DFT-r2SCAN run on alpha-Al₂O₃ (space group R3̄c, no. 167), nitrogen–zirconium complex (NO–ZrAl), lowest-energy configuration for each charge state (remark: not checked against measurements) finished: lowest principal elastic dipole moment at charge 0 (positive sign: defect expands the lattice) = 16.3 eV, middle principal value of the elastic dipole tensor Pij at q = 0 (positive = expands the crystal) = 21.1 eV, maximum eigenvalue of the elastic dipole tensor Pij for q = 0 (positive = expansive) = 21.9 eV
DFT-r2SCAN run on rock salt MgO, titanium–vacancy complex (TiMg–VO), lowest-energy configuration for each charge state (remark: the supercell may bias an open shell's anisotropy; not checked against measurements) finished: lowest eigenvalue of the elastic dipole tensor in charge state -1, with the Fermi level at the VBM (positive for lattice expansion) = 4.9 eV, P2 (principal elastic dipole components ordered P1 ≤ P2 ≤ P3, positive = expansive), q = -1, EF = E_VBM = 10.4 eV, P1 in the -1 charge state for EF = Ev (elastic dipole principal values ordered P1 ≥ P2 ≥ P3, positive for dilatation of the crystal) = 10.4 eV
DFT-r2SCAN run on monoclinic Ga₂O₃, lithium–zinc complex (LiGa–ZnGa), lowest-energy configuration for each charge state (remark: the pair may not be bound; the supercell may bias an open shell's anisotropy; not checked against measurements) finished: lowest eigenvalue of the elastic dipole tensor in charge state -2, with the Fermi level at the VBM (positive for lattice expansion) = 5.0 eV, P2 (principal elastic dipole components ordered P1 ≤ P2 ≤ P3, positive = expansive), q = -2, EF = E_VBM = 6.7 eV, P1 in the -2 charge state for EF = Ev (elastic dipole principal values ordered P1 ≥ P2 ≥ P3, positive for dilatation of the crystal) = 7.4 eV
DFT-HSE06 run on α-quartz SiO₂, carbon–sodium complex (C_Si–Naᵢ), lowest-energy configuration for each charge state (remark: not checked against measurements) finished: lowest eigenvalue of the elastic dipole tensor in charge state +1, with the Fermi level at the VBM (positive for lattice expansion) = -10.1 eV, P2 (principal elastic dipole components ordered P1 ≤ P2 ≤ P3, positive = expansive), q = +1, EF = E_VBM = -7.4 eV, P1 in the +1 charge state for EF = Ev (elastic dipole principal values ordered P1 ≥ P2 ≥ P3, positive for dilatation of the crystal) = -0.5 eV
DFT-HSE06 run on Si₂N₂O (space group Cmc2₁, no. 36), aluminum–aluminum complex (AlSi–AlSi), lowest-energy configuration for each charge state (remark: the supercell may bias an open shell's anisotropy; not checked against measurements) finished: lowest eigenvalue of the elastic dipole tensor in charge state +1, with the Fermi level at the VBM (positive for lattice expansion) = 5.8 eV, P2 (principal elastic dipole components ordered P1 ≤ P2 ≤ P3, positive = expansive), q = +1, EF = E_VBM = 11.1 eV, P1 in the +1 charge state for EF = Ev (elastic dipole principal values ordered P1 ≥ P2 ≥ P3, positive for dilatation of the crystal) = 14.3 eV
DFT-r2SCAN run on zinc blende BAs, silicon–silicon complex (SiB–SiB), lowest-energy configuration for each charge state (remark: the pair may not be bound; not checked against measurements) finished: lowest eigenvalue of the elastic dipole tensor in charge state +1, with the Fermi level at the VBM (positive for lattice expansion) = 19.8 eV, P2 (principal elastic dipole components ordered P1 ≤ P2 ≤ P3, positive = expansive), q = +1, EF = E_VBM = 25.8 eV, P1 in the +1 charge state for EF = Ev (elastic dipole principal values ordered P1 ≥ P2 ≥ P3, positive for dilatation of the crystal) = 26.1 eV
DD-r2SCAN run on 4H-SiC (space group P6₃mc, no. 186), beryllium–nitrogen complex (BeSi–NC), lowest-energy configuration for each charge state (remark: not checked against measurements) finished: lowest eigenvalue of the elastic dipole tensor in charge state -1, with the Fermi level at the VBM (positive for lattice expansion) = -7.5 eV, P2 (principal elastic dipole components ordered P1 ≤ P2 ≤ P3, positive = expansive), q = -1, EF = E_VBM = -7.5 eV, P1 in the -1 charge state for EF = Ev (elastic dipole principal values ordered P1 ≥ P2 ≥ P3, positive for dilatation of the crystal) = -0.9 eV
DFT-HSE06 run on diamond-cubic Ge, boron–antimony complex (BGe–SbGe), lowest-energy configuration for each charge state finished: lowest principal elastic dipole moment at charge 0 (positive sign: defect expands the lattice) = -5.7 eV, middle principal value of the elastic dipole tensor Pij at q = 0 (positive = expands the crystal) = -5.7 eV, maximum eigenvalue of the elastic dipole tensor Pij for q = 0 (positive = expansive) = -4.5 eV